Computed values

According to optB88-vdW//rev-vdW-DF2, Cu(P(CH3)3)(acac) adsorbed on Al-terminated θ-CuAl2(001) precovered with 15.9 Al per nm² (1.83 nm² cell, acac: acetylacetonate) (remark: the same calculation in rev-vdW-DF2 missed its lab check on clean surfaces; an adsorbed state may be short-lived) has a ΔE_ads (negative for stable adsorption) of -2.97 eV.
At the DD-PBE0 level, oxygen vacancy (V_O) in amorphous indium gallium magnesium oxide with In:Ga:Mg = 1:1:1 (Fermi level at the conduction band edge, relative to ½O₂) (remark: a learned potential made the glass; not checked against measurements; at some sites another trap is over 1 eV lower) shows a std. dev. of formation energy over sites, q = 0 of 0.47 eV.
At the B3LYP-D4/C-PCM with no outer waters level, the [Sr(C₆H₅O₂)(H₂O)₇]⁺ cation in water (square antiprismatic, singlet, ligand bound by 1 phenolic O, protonated at phenolic O; ligand, in any protonation state: catecholate) shows a highest harmonic vibrational frequency of 3847 cm^-1.
According to r²SCAN-D4//ωB97X-D3(BJ), gaseous PtF4I2 (remark: the singlet is spin-contaminated, so the true gap may be twice this; strong spin-orbit coupling is left out) has a spin-state splitting (singlet minus triplet) of 17.0 kJ mol⁻¹.